Calculated properties

3C-SiC [F-43m], I on C's site, charge +3, no free-carrier scattering by r2SCAN + T-matrix and Boltzmann transport (remark: this method missed its lab check on dopants that give free carriers; the defect's scattering is probably a little low; may not be converged in the phonon mesh; rough, as it's largely extrapolated to long waves) → phonon heat conductivity for 1 × 10²¹ defects per cubic centimeter at 300 K 54.3 W/(m K)